Simulation summary

Q: What does LDA give for BaMnNiSbAs (space group C222₁) (remark: doubtful: it includes the strain energy of another functional's geometry)?
A: The enthalpy of mixing ΔH_mix from the I-4m2 end members BaMnNiAs₂ and BaMnNiSb₂ is 10.29 meV atom⁻¹.